crystal & symmetry & case & method & remark & result \\
\hline
Cs3RbHg2Sn2 & Pm, monoclinic & - & HSE & - & calculated largest energy gap near the Fermi level 0.684 eV; calculated E_LUMO − E_HOMO 0.684 eV \\
Co3CuAl2 & P4mm & - & GGA-PBEsol & - & formation enthalpy -0.2 eV atom⁻¹ \\
Zn4SiGe3O12 & P-1, triclinic & - & HSE & - & calculated energy gap 4.2 eV \\
Co2NiAl4 & R3m, rhombohedral & (11-20) face, film thickness 4.1 Å & r²SCAN & - & net magnetization 0.5 μB/atom \\
Ta2BSe2 & - & Te substituting for Se in a sheet, 1 in 14 & optB88-vdW & - & N(E) within ~0.4 eV of EF 0.355 states/eV per atom \\
Y2Pt3Cu & P63/mmc, hexagonal & - & SevenNet-l3i5 (machine-learned potential) & - & second-order elastic constant C44 24.48 GPa; VRH Poisson's ratio 0.374; vL (polycrystal) 3.900 km s⁻¹; transverse acoustic velocity vT in polycrystalline form 1.747 km s⁻¹; Debye temperature (elastic) 221.6 K \\
Ti6CoGa2 & P-62m & Mn substituting for Ti (14-fold site), 8.33% Mn & GGA-PBEsol & - & N(E) within ~0.4 eV of EF 1.143 states/eV per atom; spin polarization near EF 2.09 %; highest spin moment of any atom 2.147 μ_B \\
Rh5Ni & P4/mmm, tetragonal & (110) face, film thickness 7.5 Å & r²SCAN & - & average nearest-neighbor distance 2.562 Å; z_max − z_min of the slab's atomic positions 5.590 Å; separation of the closest pair of atoms 2.473 Å \\
EuRhAl4Si2 & P4/mmm, tetragonal & Ir incorporated on the Rh sublattice (IrRh), sublattice concentration 1/4 & HSE & - & N(E) within ~0.4 eV of EF 0.199 states/eV per atom; spin polarization near EF 5.75 %; cell spin magnetic moment 27.71 μ_B; highest spin moment of any atom 6.919 μ_B \\
Sc3TiN4 & Cmmm, orthorhombic & - & vdW-DF3-opt2 & - & N(E) within ~0.4 eV of EF 0.196 states/eV per atom \\
Ca3PdZn8 & C2/m, monoclinic & - & MACE-MPA-0 (machine-learned potential) & - & frequency of the lowest Γ-point optical mode (negative values denote imaginary frequencies) 67.60 cm-1 \\
YFe4As2 & P42/mnm, tetragonal & (100) face, film thickness 10.7 Å & GGA-PBEsol & - & surface energy per unit area 1.9 J/m2 \\
Pd4AgO8 & C2/m & (110) surface, 10.4 Å film & HSE12s & doubtful: it includes the strain energy of another functional's geometry & surface energy per unit area 1.0 J/m2 \\
GaB2As3 & Cm, monoclinic & - & r²SCAN0 & - & calculated energy gap 2.0 eV \\
Pt6Ni5P & Immm, orthorhombic & (001) face, film thickness 11.5 Å & HSE & - & N(E) within ~0.2 eV of EF 0.345 states/eV per atom; spin polarization near EF -20.31 %; highest spin moment of any atom 1.413 μ_B \\
TaCoAl2 & P4/mmm, tetragonal & (110) face, film thickness 6.0 Å & r²SCAN & - & N(E) within ~0.2 eV of EF 0.401 states/eV per atom; highest spin moment of any atom 1.354 μ_B \\
LiBH4 & Ama2, orthorhombic & neutral vacancy on the Li sublattice (VLi), 48-atom supercell & r²SCAN & doubtful & cell spin magnetic moment 1 μ_B \\
Zr2NbCN2 & P-3m1, trigonal & (10-10) face, film thickness 11.1 Å & GGA-PBEsol & - & surface energy per unit area 2.7 J/m2 \\
Ti4Ni3 & R-3, rhombohedral & - & r²SCAN & - & lattice parameter a 11.42 Å; c-axis length 5.113 Å \\
MgCd2Sn2Se5 & Cm, monoclinic & neutral vacancy on the Sn sublattice (VSn) (site 2 of 2), 30-atom host supercell, chemical potentials taken from the elemental phases & SevenNet-0 (machine-learned potential) & - & defect formation energy 0.6 eV \\
Ga2Al6N6AsP & Cm, monoclinic & - & SevenNet-l3i5 (machine-learned potential) & - & average volume per atom 13 Å3/atom \\
Ni2AgSn & Ama2, orthorhombic & (100) face, film thickness 8.8 Å & GGA-PBEsol & - & electron work function 4.7 eV \\
AuCoS2 & P2/c, monoclinic & (010) face, film thickness 6.6 Å & r²SCAN+rVV10 & - & surface energy per unit area 0.9 J/m2 \\
Ru2CoNi2Al5 & P4/mmm, tetragonal & - & HSE & - & spin polarization near EF 3.27 %; highest spin moment of any atom 1.085 μ_B \\
AgIn & P21/m, monoclinic & (100) face, film thickness 9.7 Å & r²SCAN & - & electron work function 4.2 eV \\
Ca2Bi2O7 & Imma, orthorhombic & Mo incorporated on the Bi sublattice (MoBi) (site 2 of 2), sublattice concentration 1/8 & mBEEF & doubtful: it includes the strain energy of another functional's geometry & substitution energy -4.7 eV \\
Hf4Se5Te3 & Pm, monoclinic & atomically thin sheet, 2 monolayers & r²SCAN+D3(BJ) & - & E_vac − E_VBM 5.2 eV \\
HfW4O12 & I4/mmm, tetragonal & Mo incorporated on the W sublattice (MoW), sublattice concentration 1/16 & r²SCAN & - & N(E) within ~0.4 eV of EF 0.290 states/eV per atom \\
Ca5MgGa2 & Fmmm, orthorhombic & Sr incorporated on the Ca sublattice (SrCa) (14-fold site), sublattice concentration 1/20 & PET-OMat-S (machine-learned potential) & - & substitution energy 0.2 eV \\
LaScO3 & P21/m, monoclinic & (001) face, film thickness 12.8 Å & r²SCAN & - & electron affinity (EA) 1.5 eV \\
Co2Ni2InSnSb2 & Pmm2, orthorhombic & - & SevenNet-0 (machine-learned potential) & - & bulk modulus B 119 GPa \\
Ir5Pt & Cmmm, orthorhombic & (100) face, film thickness 5.8 Å & GGA-PBEsol & - & calculated energy gap 0.0 eV \\